Simulation summary

zinc blende AlAs in F-43m, Be atom occupying an Al lattice site complexed with a H interstitial
functional: HSE
remark: Be_Al–H_i(-2) is lower with its parts further apart
ε(0/2-) − E$_v$: 1.71 eV
E$_c$ − ε(0/2-): 0.38 eV

Ca$_2$BiF in P2$_1$/c, interstitial Bi
functional: r2SCAN+rVV10 with HSE06 band edges
ε(2+/+) − E$_v$: 0.04 eV
E$_c$ − ε(2+/+): 1.52 eV
ε(+/0) − E$_v$: 0.58 eV
E$_c$ − ε(+/0): 0.97 eV
ε(0/-) − E$_v$: 0.60 eV
E$_c$ − ε(0/-): 0.96 eV

Ag3NbS4 in P-43m, Ni on Nb's site
functional: r2SCAN+rVV10 with HSE06 band edges
remark: further charges may be stable
ε(+/0) − E$_v$: 0.18 eV
E$_c$ − ε(+/0): 2.38 eV
ε(0/-) − E$_v$: 1.02 eV
E$_c$ − ε(0/-): 1.53 eV
ε(-/2-) − E$_v$: 1.91 eV
E$_c$ − ε(-/2-): 0.64 eV

monoclinic WO$_3$ in P2$_1$/c, Cu interstitial
functional: HSE
ε(3+/2+) − E$_v$: 0.43 eV
E$_c$ − ε(3+/2+): 2.47 eV
ε(2+/+) − E$_v$: 2.45 eV
E$_c$ − ε(2+/+): 0.45 eV
ε(+/0) − E$_v$: 2.90 eV
E$_c$ − ε(+/0): 0.00 eV